DFT results

Task: estimate the TASK result for interstitial H near the interface of amorphous SiO2 on monolayer MoS2 (0.4 Å into the monolayer MoS2 from interface 2, bonded to 1 O at charge +1, bonded to 1 S at charge -1) (remark: one site in one model; shallow levels aren't counted).
Answer: charge state stable throughout the bandgap of single-layer MoS2 1 e

Task: estimate the TASK result for an O vacancy near the interface of amorphous Al2O3 on monolayer MoS2 (4.8 Å into the amorphous Al2O3 from interface 2, at a site bonded to 3 Al) (remark: one site in one model; shallow levels aren't counted; a lower structure may be missing).
Answer: charge state stable throughout the bandgap of single-layer MoS2 2 e